Simulation summary

Task: estimate the hybrid DFT (HSE06) result for the (100) surface of InAl4P5 [I-4] (4.4 Å film).
Answer: avg. NN distance rNN 2.298 Å, film thickness t from the outermost nuclear positions 3.772 Å and minimum interatomic distance 2.228 Å

Q: What does DFT (r2SCAN) give for Ta4ReMo2Ir [Pmmm, No. 47]?
A: The ΔHf is -0.44 eV atom⁻¹.